rev-vdW-DF2 on r2SCAN+rVV10 geometries gives one HF molecule on free-standing monolayer h-BN with a ten-atom hole (two fused rings) whose 8 rim atoms each carry one H (the relaxed defect's two sides differ, and one is called the upper) (remark: r2SCAN+rVV10 missed its lab check on the few such cases measured; partly strain, at r2SCAN+rVV10's lattice constant) a barrier to pass through the sheet from its physisorption well on the upper side of 0.066 eV.